First-principles data

When BaCu2O2(100) (I4_1/amd) covered by LaRhO3(110) (Pnma) is calculated with r²SCAN+rVV10 with HSE06 band edges, the valence offset (film less substrate) is 0.04 eV and the conduction offset (film less substrate) is -0.40 eV.

When CuGaTe2(110) (I-42d) covered by CdS(110) (F-43m) is calculated with r²SCAN+rVV10 with HSE06 band edges, the valence offset (film less substrate) is -1.59 eV.

When Sc2Si2O7(110) (C2/m) covered by K2HgO2(001) (I4/mmm) is calculated with r²SCAN+rVV10 with HSE06 band edges, the valence offset (film less substrate) is 1.49 eV and the conduction offset (film less substrate) is -1.61 eV.

We ran r²SCAN+rVV10 with dielectric-dependent hybrid r²SCAN band edges on P-4m2 HgCdTe2(112) [zincblende (110)] on P-4m2 CdZnTe2(112) [zincblende (110)], fit 4 (remark: not checked against measurements) and found that its valence offset (film less substrate) is 0.25 eV and its conduction offset (film less substrate) is -1.06 eV.

When HfO2(110) (Fm-3m) covered by CaMnO3(100) (Pnma) is calculated with r²SCAN+rVV10 with HSE06 band edges, the valence offset (film less substrate) is -0.29 eV and the conduction offset (film less substrate) is -3.82 eV.

We ran r²SCAN+rVV10 with HSE06 band edges on MgGeAs2(110) (I-42d) covered by SrCuAs(10-12) (P6_3/mmc) and found that its valence offset (film less substrate) is 0.75 eV and its conduction offset (film less substrate) is -0.24 eV.

We ran r²SCAN+rVV10 on InGaSb2(100) (P-4m2) [zincblende (110)] covered by InAs(110) (F-43m), fit 3 (remark: this method missed its lab check) and found that its valence offset (film less substrate) is -0.66 eV and its conduction offset (film less substrate) is -0.49 eV.

We ran r²SCAN+rVV10 with HSE06 band edges on Sr2GeSe4(100) (Ama2) covered by Te(10-10) (P3_121) and found that its valence offset (film less substrate) is 0.87 eV and its conduction offset (film less substrate) is -1.35 eV.

We ran r²SCAN+rVV10 with HSE06 band edges on AlAs(111)A (F-43m) covered by Sr2PdO3(001) (Immm) and found that its valence offset (film less substrate) is -1.07 eV and its conduction offset (film less substrate) is -1.02 eV.

We ran r²SCAN+rVV10 with HSE06 band edges on RbErO2(10-14) (R-3m) covered by GeTe(11-20) (R3m) (remark: 4f levels left out) and found that its valence offset (film less substrate) is 2.26 eV and its conduction offset (film less substrate) is -2.13 eV.

When Bi2Sn2O7(110) (Fd-3m) covered by La2Zr2O7(110) (Fd-3m) is calculated with r²SCAN+rVV10 with HSE06 band edges, the valence offset (film less substrate) is -0.63 eV.

We ran r²SCAN+rVV10 with HSE06 band edges on I4/mmm BaO2(001) on R-3m NaRhO2(10-14) and found that its valence offset (film less substrate) is -1.17 eV and its conduction offset (film less substrate) is -0.56 eV.

When CuBSe2(101) (I-42d) covered by AlInN2(100) (Pmc2_1) [wurtzite (11-20)] is calculated with r²SCAN+rVV10 with HSE06 band edges, the valence offset (film less substrate) is -0.66 eV and the conduction offset (film less substrate) is -0.49 eV.

We ran DFT-HSE06 on CuGaSe2(110) (I-42d) covered by AlAs(110) (F-43m) and found that its valence offset (film less substrate) is -0.08 eV.

When Ia-3 Y2O3(110) on I23 Bi12SiO20(110) is calculated with r²SCAN+rVV10 with HSE06 band edges, the valence offset (film less substrate) is -0.80 eV.

When InPO4(112) (Cmcm) covered by NaMgAs(101) (P4/nmm) is calculated with r²SCAN+rVV10 with HSE06 band edges, the valence offset (film less substrate) is 4.10 eV and the conduction offset (film less substrate) is 1.32 eV.

When SrCaSn(001) (Pnma) covered by Fe2O3(0001) (R-3c) is calculated with r²SCAN+rVV10 with HSE06 band edges, the valence offset (film less substrate) is -2.33 eV and the conduction offset (film less substrate) is 0.49 eV.

When InGa3N4(010) (Cm) [wurtzite (11-20)] covered by Ga2AsP(001) (P-4m2) [zincblende (100)] is calculated with r²SCAN+rVV10 with HSE06 band edges, the valence offset (film less substrate) is 0.71 eV and the conduction offset (film less substrate) is 0.29 eV.

When InAs(100) (F-43m) covered by ZnFe2O4(100) (Fd-3m) is calculated with r²SCAN+rVV10 with HSE06 band edges, the valence offset (film less substrate) is -1.62 eV and the conduction offset (film less substrate) is 0.98 eV.

When PbTiO3(100) (P4mm) covered by HfSe3(001) (P2_1/m) is calculated with r²SCAN+rVV10 with HSE06 band edges, the valence offset (film less substrate) is -0.11 eV and the conduction offset (film less substrate) is -2.14 eV.

When Pn-3m Cu2O(110) on Fm-3m MgO(100) is calculated with r²SCAN+rVV10 with HSE06 band edges, the valence offset (film less substrate) is 1.78 eV and the conduction offset (film less substrate) is -2.96 eV.

When AlGaAs2(112) (P-4m2) [zincblende (110)] covered by ZnSiAs2(110) (I-42d), fit 3 is calculated with DFT-HSE06 (remark: not checked against measurements), the valence offset (film less substrate) is 0.11 eV and the conduction offset (film less substrate) is 0.04 eV.

When CdSe(100) (F-43m) covered by CuAlTe2(001) (I-42d), fit 2 is calculated with DFT-HSE06 (remark: not checked against measurements), the valence offset (film less substrate) is 1.15 eV and the conduction offset (film less substrate) is 1.87 eV.

When I-4 ZnGa2Te4(100) on Ia-3d Y3Al5O12(100) is calculated with r²SCAN+rVV10 with HSE06 band edges, the valence offset (film less substrate) is 2.38 eV and the conduction offset (film less substrate) is -2.33 eV.

We ran r²SCAN+rVV10 with HSE06 band edges on Te2O5(100) (P2_1) covered by MoTe2(0001) (P6_3/mmc) and found that its valence offset (film less substrate) is 1.82 eV and its conduction offset (film less substrate) is -0.31 eV.

When RbLaSe2(10-14) (R-3m) covered by InGaP2(112) (P-4m2) [zincblende (110)] is calculated with r²SCAN+rVV10 with HSE06 band edges, the valence offset (film less substrate) is 0.68 eV and the conduction offset (film less substrate) is -0.41 eV.

We ran r²SCAN+rVV10 with HSE06 band edges on BN(0001) (P6_3/mmc) covered by Ag5SbS4(010) (Cmc2_1) and found that its valence offset (film less substrate) is 0.41 eV and its conduction offset (film less substrate) is -3.63 eV.

We ran r²SCAN+rVV10 with HSE06 band edges on Lu2O3(110) (Ia-3) covered by LaAlO3(110) (Pm-3m) and found that its valence offset (film less substrate) is 0.00 eV and its conduction offset (film less substrate) is -0.84 eV.

When MgTi2O5(001) (Cmcm) covered by C(110) (Fd-3m) is calculated with r²SCAN+rVV10 with HSE06 band edges, the valence offset (film less substrate) is 2.13 eV and the conduction offset (film less substrate) is 2.98 eV.

We ran r²SCAN+rVV10 with HSE06 band edges on BiO2(100) (C2/c) covered by 4H SiC(11-20) and found that its valence offset (film less substrate) is 0.06 eV and its conduction offset (film less substrate) is 0.89 eV.

We ran r²SCAN+rVV10 with HSE06 band edges on Fd-3m C(110) on P21/c Ba3As14(010) and found that its valence offset (film less substrate) is -0.30 eV and its conduction offset (film less substrate) is 3.24 eV.

When CuGaSe2(101) (I-42d) covered by InAs(110) (F-43m) is calculated with r²SCAN+rVV10 with HSE06 band edges, the valence offset (film less substrate) is 0.25 eV and the conduction offset (film less substrate) is -0.82 eV.